{"formula": "a-InGaZnO₄ (low density, 5.53 g/cc)", "case": "In atom (bonded to 5 O and 1 H; to 6 O without the defect; 1.95 Å from the defect) at interstitial H (charge -1; as H on metal; nearest metals Zn at 1.8 Å, In at 1.9 Å, Ga at 2.6 Å, Zn at 2.7 Å and Ga at 3.4 Å)", "xc": "DFT (r2SCAN)", "remark": "not checked against measurements; a learned potential made the glass; usually not the lowest form at this charge; without the cell's charged background, about 0.2 eV higher per unit of positive charge; with the core hole its sign may differ", "In 1s binding energy shift in the initial-state approximation, relative to the In mean in the pristine film [eV]": -0.09, "In 1s binding energy shift in the initial-state approximation, relative to the same atom without the defect [eV]": -0.14}